Mg3TeSe2 (space group Immm, orthorhombic) | r2SCAN | harmonic average of the effective mass of holes over crystal directions 0.489 mₑ | median energy of optical transitions 5.756 eV